Calculated properties

HSE06 gives an yttrium substitutional on lanthanum in hexagonal lanthanum(III) oxide (charge -1, spin 1/2, about Cs symmetry) (remark: the defect's images may have set the spin's place) a net spin on all the La atoms of 0.45 electrons, a net spin on all the O atoms of 0.48 electrons and a net spin on all the Y atoms of 0.06 electrons.